Simulation summary

compound, space group, case, functional, result
MgCoSiO4, Pnma, temperature: 300, "Boltzmann equation in PET-OMat, on a structure that the potential relaxed and DFT didn't", "Tr(κ_L)/3 at 300 K (BTE, ML interatomic potential) 5.45 W/m-K; maximum directional lattice thermal conductivity κ_lat at T = 300 K (BTE with MLIP force constants) 6.65 W/m-K; lowest principal lattice thermal conductivity (LTC) at 300 K from a phonon BTE calculation with a machine learning potential (MLP) 3.47 W/m-K; ratio of largest to smallest principal lattice thermal conductivity at 300 K from the phonon Boltzmann equation with a machine-learnt potential 1.91; Tr(κ_L)/3 of the isotope-pure crystal at 300 K from the phonon Boltzmann equation with an ML interatomic potential 5.48 W/m-K; MLIP-BTE average phonon linewidth normalized by frequency at 300 K 1.97 %"
Ag2CdGeO4, Pmn21, wavelength: 1000, "HSE06 with independent particles, at long wavelengths", "static refractive index (HSE06, independent-particle approximation) 1.98; zero-frequency IPA birefringence from the HSE06 band structure 0.033"
MgCdTeS, R3m, -, r2SCAN+rVV10, "BTE-calculated LTC along the a axis at 300 K using r2SCAN 7.84 W/m-K; BTE-calculated b-direction phonon thermal conductivity κ_ph at 300 K in r2SCAN 7.84 W/m-K; κ_L along c at 300 K (r2SCAN-BTE) 5.22 W/m-K; Λ at κ_cum/κ_L = 0.5 (r2SCAN phonon BTE, 300 K) 25.7 nm; average lattice thermal conductivity κ_L at 300 K without isotope scattering (Boltzmann transport equation, r2SCAN) 7.17 W/m-K; τ_4ph⁻¹/τ_tot⁻¹ for heat-carrying modes (r2SCAN-BTE, T = 300 K) 23.3 %"
Pd8In2As, P4/mmm, -, r²SCAN, "r2SCAN electron-phonon resistivity at 300 K in the lowest-resistivity direction, including any SOC correction 10.51 μΩ cm"
BaAg6O4, Pnna, -, HSE, calculated direct band gap 2.14 eV; calculated E_g^SOC 2.06 eV; mass per unit volume 7.08 g/cm³; energy above the lowest-energy combination of other phases -5 meV per atom
ZnAlPS(01-18) slab, R3m, -, r2SCAN+rVV10, specific surface energy 0.96 J m-2
In4Se3 (tetraindium triselenide), Pnnm, (010) face, r2SCAN+rVV10, specific surface energy 0.38 J m-2
HfZr2Ni, Cmcm, -, r²SCAN, magnetic moment per atom 0.00 Bohr magnetons per atom
La5Si3O13, P63/m, -, r²SCAN, formation energy per atom -3.50 eV/atom
MgZn2S3, Cmc21, -, "r2SCAN with independent particles and HSE06's gap, at 589 nm", birefringence Δn at 589 nm for a photon energy below the direct gap 0.019; index of refraction at λ = 589 nm (if hν is below the direct bandgap) 2.24
CuGa2AsSe2, I-4m2, -, r2SCAN+rVV10, mass per unit volume 5.51 g/cm³; energy above the lowest-energy combination of other phases 13 meV per atom; cohesion energy 3.61 eV/atom
TmRh6Si4, P-6m2, -, r²SCAN, "line resistivity at 8 nm linewidth and 300 K (square cross-section, r2SCAN with any spin-orbit coupling correction) 45.7 μΩ cm; Drude relaxation time at 300 K (r2SCAN, with any spin-orbit correction) 17.0 fs; phonon contribution to the resistivity at 77 K from Ziman's formula with the r2SCAN functional and any spin-orbit coupling (SOC) correction 3.27 μΩ cm; bare plasma frequency from the r2SCAN functional, after any correction for spin-orbit effects 3.45 eV; temperature coefficient of the phonon-limited resistivity at 300 K (r2SCAN, with any spin-orbit correction) 0.379 % per K; maximum-to-minimum directional resistivity ratio from r2SCAN with any spin-orbit coupling correction 1.14"
Li3Pd4Sb, Im-3m, -, r2SCAN+rVV10, magnetic moment per atom 0.00 Bohr magnetons per atom
Mg2NbN3, C2/m, -, HSE, calculated direct band gap 2.23 eV; mass per unit volume 4.92 g/cm³; energy above the lowest-energy combination of other phases 18 meV per atom
TaV5C4, C2/m, -, r²SCAN, calculated band-gap energy 0.00 eV
Zr2CdTl, Cmmm, -, "Eliashberg theory (on r2SCAN's linear response, with PBEsol's spin-orbit correction)", "γ (r2SCAN, with SOC correction if any) 8.24 mJ/(mol K²); anisotropic Eliashberg T_c (r2SCAN, with any spin-orbit correction) 0.0 K; electron-phonon interaction constant λ 0.30; superconducting transition temperature from isotropic Eliashberg theory 0.0 K; electron–phonon coupling constant times mean square phonon energy (r2SCAN, including any spin–orbit correction) 78 meV²; α²F-weighted log-average phonon energy from r2SCAN, including any correction for SOC 13.8 meV"